First-principles data

| Compound | Case | Method | Stretched C-H bond length in the TS geometry (bond breaking) [Å] | Magnitude of the imaginary frequency at the transition state in the rigid-slab approximation [cm⁻¹] | Q_ads^TS (Bader, net) [e] | Zero-point energy correction to the forward activation energy [eV] |
|---|---|---|---|---|---|---|
| reaction Rh(CH2CHCHCH2)(Cp)* → Rh(CH2CHCHCH)(Cp)* + H* on Rh(111) precovered with 1.9 (Cp) per nm² | 1.57 nm² cell | rev-vdW-DF2 | 1.54 | 768 | -0.32 | -0.18 |